Computed values

Crystal, Case, Theory, γ (relative to bulk and molecular H2) [J m⁻²]
germanium (Ge), "(111) face, 19.5 Å film, hydrogen-capped", PET-OMat-S (machine-learned potential), 0.215